With BEEF-vdW on rescaled rev-vdW-DF2 geometries, we obtain for B-doped W(100) (one substitutional dopant, site 1.5 Å below the surface) (B moves off-site on relaxation) (remark: the same calculation in rev-vdW-DF2 missed its lab check on pure metals) a substitutional incorporation energy (B source: gaseous BH3 minus 3/2 H2, W sink: crystalline W) of -0.28 eV and a segregation energy relative to the equivalent site 4.6 Å below the surface (negative if this site is favored) of -2.46 eV.
Calculations on the gas-phase dissociative ionization e⁻ + SbH → Sb⁺ + H + 2 e⁻ with PBE0-D3(BJ)//ωB97X-D3(BJ) (remark: not checked against measurements; an atom's spin-orbit lowering may be too small) yield a thermodynamic threshold energy at 0 K of 11.20 eV.